Simulation summary

compound & space group & theory & remark & result \\
\hline
MgHf2C & R-3m & hybrid DFT (HSE06) & doubtful: it includes the strain energy of another functional's geometry & formation energy from the elements -0.56 eV per atom \\
AlCuV & #107 & PET-OMAD-S (machine-learned potential) & - & B_0 150 GPa \\
AlSr & #221 & DFT (r2SCAN) & - & cell volume per atom 30.8 Å³ per atom \\
InAlB2PAs3 & #8 & DFT (r2SCAN) & - & mass per unit volume 4.685 g/cm³; mean nearest-neighbour (NN) spacing 2.177 Å; cell length a 13.43 Å; b-axis length 3.708 Å; unit cell dimension c 6.578 Å; ∠(a, c) of the conventional cell 114.9 degrees \\